r²SCAN+U gives double perovskite FeCoLa2O6 (R-3) a highest phonon frequency of 693 cm-1, a mean phonon frequency of 323 cm-1, a Debye temperature of the mean phonon frequency of 620 K, a widest phonon gap of 45 cm-1, a zero point energy of 60.1 meV/atom and an isochoric specific heat at 298 K of 0.408 J/(g K). r²SCAN predicts that Cu2Lu2O5 (Pna21) has a highest phonon frequency of 642 cm-1, a mean phonon frequency of 310 cm-1, a Debye temperature of the mean phonon frequency of 595 K, a widest phonon gap of 30 cm-1, a zero point energy of 57.7 meV/atom and an isochoric specific heat at 298 K of 0.326 J/(g K). r²SCAN+U gives V3Ca2O8 (C2/m) a highest phonon frequency of 795 cm-1, a highest longitudinal phonon frequency at gamma of 794 cm-1, a mean phonon frequency of 375 cm-1, a Debye temperature of the mean phonon frequency of 720 K, a widest phonon gap of 0 cm-1 and a zero point energy of 69.8 meV/atom. r²SCAN gives Ba2F5 (Ibam) (remark: has imaginary modes; may be too low, without LO-TO splitting) a highest phonon frequency of 314 cm-1. r²SCAN+U predicts that Cr2MnZnO6 (R3) has a highest phonon frequency of 677 cm-1, a mean phonon frequency of 404 cm-1, a Debye temperature of the mean phonon frequency of 775 K, a widest phonon gap of 19 cm-1, a zero point energy of 75.1 meV/atom and an isochoric specific heat at 298 K of 0.563 J/(g K). r²SCAN gives Zr4N (Cmce) a highest phonon frequency of 535 cm-1, a mean phonon frequency of 227 cm-1, a Debye temperature of the mean phonon frequency of 435 K, a widest phonon gap of 183 cm-1, a zero point energy of 42.1 meV/atom and an isochoric specific heat at 298 K of 0.292 J/(g K). r²SCAN gives ZnCuY2As2O2 (P-4m2) a highest phonon frequency of 603 cm-1, a mean phonon frequency of 221 cm-1, a Debye temperature of the mean phonon frequency of 423 K, a widest phonon gap of 68 cm-1, a zero point energy of 41.0 meV/atom and an isochoric specific heat at 298 K of 0.362 J/(g K). r²SCAN+rVV10 predicts that CuInTeS (I212121) (remark: may be too low, without LO-TO splitting) has a highest phonon frequency of 293 cm-1. When MgO (NaCl type, Fm-3m) is measured, the zone-centre LO phonon is 718 cm⁻¹. When MgO (periclase, Fm-3m) is measured, the Debye temperature is 946 K (single crystal). r²SCAN gives MgO (R-3m) a highest phonon frequency of 721 cm-1, a highest longitudinal phonon frequency at gamma of 721 cm-1, a mean phonon frequency of 396 cm-1, a Debye temperature of the mean phonon frequency of 759 K, a widest phonon gap of 0 cm-1 and a zero point energy of 73.6 meV/atom. r²SCAN predicts that LiNd2OsO6 (P21/c) has a highest phonon frequency of 707 cm-1, a mean phonon frequency of 333 cm-1, a Debye temperature of the mean phonon frequency of 638 K, a widest phonon gap of 21 cm-1, a zero point energy of 61.9 meV/atom and an isochoric specific heat at 298 K of 0.338 J/(g K). r²SCAN+rVV10 predicts that VAg3Se2S2 (Cmm2) has a highest phonon frequency of 412 cm-1, a highest longitudinal phonon frequency at gamma of 408 cm-1, a mean phonon frequency of 172 cm-1, a Debye temperature of the mean phonon frequency of 331 K, a widest phonon gap of 59 cm-1 and a zero point energy of 32.1 meV/atom. r²SCAN gives WK2O3S (C2/m) a highest phonon frequency of 943 cm-1 and a highest longitudinal phonon frequency at gamma of 943 cm-1. r²SCAN+U gives LaNiF5 (C2/c) a highest phonon frequency of 593 cm-1, a highest longitudinal phonon frequency at gamma of 593 cm-1, a mean phonon frequency of 238 cm-1, a Debye temperature of the mean phonon frequency of 457 K, a widest phonon gap of 0 cm-1 and a zero point energy of 44.3 meV/atom. r²SCAN gives PrSO5H (P21/c) a highest phonon frequency of 3686 cm-1, a mean phonon frequency of 617 cm-1, a Debye temperature of the mean phonon frequency of 1184 K, a widest phonon gap of 2426 cm-1, a zero point energy of 114.8 meV/atom and an isochoric specific heat at 298 K of 0.494 J/(g K). r²SCAN gives AgSrSeF (P4/nmm) a highest phonon frequency of 365 cm-1, a highest longitudinal phonon frequency at gamma of 365 cm-1, a mean phonon frequency of 143 cm-1, a Debye temperature of the mean phonon frequency of 274 K, a widest phonon gap of 20 cm-1 and a zero point energy of 26.6 meV/atom. When Cr2AlC (211 MAX phase, P63/mmc) is measured, the Debye temperature is 673 K (calorimetric). r²SCAN gives chromium aluminum carbide (R-3m) a highest phonon frequency of 705 cm-1, a mean phonon frequency of 343 cm-1, a Debye temperature of the mean phonon frequency of 658 K, a widest phonon gap of 156 cm-1, a zero point energy of 63.8 meV/atom and an isochoric specific heat at 298 K of 0.548 J/(g K). r²SCAN predicts that Ba3Mo2O9 (R-3c) has a highest phonon frequency of 845 cm-1, a mean phonon frequency of 319 cm-1, a Debye temperature of the mean phonon frequency of 612 K, a widest phonon gap of 110 cm-1, a zero point energy of 59.3 meV/atom and an isochoric specific heat at 298 K of 0.370 J/(g K). r²SCAN+rVV10 predicts that SrP (P-62m) has a highest phonon frequency of 432 cm-1, a mean phonon frequency of 174 cm-1, a Debye temperature of the mean phonon frequency of 333 K, a widest phonon gap of 92 cm-1, a zero point energy of 32.3 meV/atom and an isochoric specific heat at 298 K of 0.393 J/(g K). r²SCAN+rVV10 gives Ag2GeTe2S (Cmc21) (remark: may be too low, without LO-TO splitting) a highest phonon frequency of 330 cm-1. r²SCAN predicts that CdGaPS (R3m) has a highest phonon frequency of 371 cm-1, a highest longitudinal phonon frequency at gamma of 371 cm-1, a mean phonon frequency of 210 cm-1, a Debye temperature of the mean phonon frequency of 403 K, a widest phonon gap of 20 cm-1 and a zero point energy of 39.1 meV/atom. r²SCAN+rVV10 predicts that Nb3Te4 (P63/m) has a highest phonon frequency of 247 cm-1, a mean phonon frequency of 147 cm-1, a Debye temperature of the mean phonon frequency of 282 K, a widest phonon gap of 0 cm-1, a zero point energy of 27.3 meV/atom and an isochoric specific heat at 298 K of 0.211 J/(g K). r²SCAN+U predicts that FeBaF4 (Cmc21) has a highest phonon frequency of 517 cm-1, a highest longitudinal phonon frequency at gamma of 517 cm-1, a mean phonon frequency of 215 cm-1, a Debye temperature of the mean phonon frequency of 413 K, a widest phonon gap of 9 cm-1 and a zero point energy of 40.1 meV/atom. r²SCAN predicts that Nb2Co2GaBi (I-42d) has a highest phonon frequency of 317 cm-1, a highest longitudinal phonon frequency at gamma of 317 cm-1, a mean phonon frequency of 191 cm-1, a Debye temperature of the mean phonon frequency of 366 K, a widest phonon gap of 0 cm-1 and a zero point energy of 35.5 meV/atom. r²SCAN+rVV10 gives CdAg2GeTe3Se (Cm) (remark: may be too low, without LO-TO splitting) a highest phonon frequency of 252 cm-1. r²SCAN predicts that PtMgTeO6 (P-31c) has a highest phonon frequency of 706 cm-1, a highest longitudinal phonon frequency at gamma of 706 cm-1, a mean phonon frequency of 412 cm-1, a Debye temperature of the mean phonon frequency of 791 K, a widest phonon gap of 109 cm-1 and a zero point energy of 76.7 meV/atom. r²SCAN gives SnSbO4 (Cmmm) a highest phonon frequency of 725 cm-1, a mean phonon frequency of 335 cm-1, a Debye temperature of the mean phonon frequency of 644 K, a widest phonon gap of 0 cm-1, a zero point energy of 62.4 meV/atom and an isochoric specific heat at 298 K of 0.386 J/(g K). r²SCAN+U gives FeNiAgF6 (P-31c) a highest phonon frequency of 526 cm-1, a highest longitudinal phonon frequency at gamma of 526 cm-1, a mean phonon frequency of 260 cm-1, a Debye temperature of the mean phonon frequency of 499 K, a widest phonon gap of 30 cm-1 and a zero point energy of 48.3 meV/atom. r²SCAN+rVV10 gives cadmium polonide (F-43m) (remark: may be too low, without LO-TO splitting) a highest phonon frequency of 137 cm-1. r²SCAN predicts that Mn3Ni2 (P4/mmm) has a highest phonon frequency of 292 cm-1, a mean phonon frequency of 197 cm-1, a Debye temperature of the mean phonon frequency of 378 K, a widest phonon gap of 0 cm-1, a zero point energy of 36.6 meV/atom and an isochoric specific heat at 298 K of 0.408 J/(g K). r²SCAN gives Na3BeAlSi2O8 (P21212) a highest phonon frequency of 1121 cm-1, a highest longitudinal phonon frequency at gamma of 1121 cm-1, a mean phonon frequency of 466 cm-1, a Debye temperature of the mean phonon frequency of 894 K, a widest phonon gap of 132 cm-1 and a zero point energy of 86.6 meV/atom. r²SCAN predicts that Ba3Fe2O5Te (P4/mmm) has a highest phonon frequency of 726 cm-1, a highest longitudinal phonon frequency at gamma of 726 cm-1, a mean phonon frequency of 232 cm-1, a Debye temperature of the mean phonon frequency of 446 K, a widest phonon gap of 143 cm-1 and a zero point energy of 43.2 meV/atom. r²SCAN gives dicobalt boride (I4/mcm) a highest phonon frequency of 551 cm-1, a mean phonon frequency of 316 cm-1, a Debye temperature of the mean phonon frequency of 606 K, a widest phonon gap of 64 cm-1, a zero point energy of 58.7 meV/atom and an isochoric specific heat at 298 K of 0.473 J/(g K).